DFT results

Crystal, System, Theory, Remark, "Difference in mean electrostatic potential at the atomic sites (layer 5 minus layer 4, counted from the bottom) [mV]", Transferred electron density Δn from layer 4 (lower) to layer 5 (upper) [×10¹² cm⁻²]
a 5-layer stack of WS2 in AbA BcB AbA BaB AbA stacking, "sites lettered from the bottom, anions in capitals", r2SCAN+rVV10, not checked against measurements, -6.9, 0.07
a 5-layer stack of BN in Ab Bc Ab Ba Ab stacking, "sites lettered from the bottom, anions in capitals", r2SCAN+rVV10, not checked against measurements, -26.3, 0.18
a 5-layer stack of MoS2 in AbA CaC AcA BaB AbA stacking, "sites lettered from the bottom, anions in capitals", r2SCAN+rVV10, not checked against measurements, -7.7, 0.10
5-layer stack of WSe2 in AbA CaC AbA BaB AcA stacking, "sites lettered from the bottom, anions in capitals", r2SCAN+rVV10, not checked against measurements, -53.8, 1.49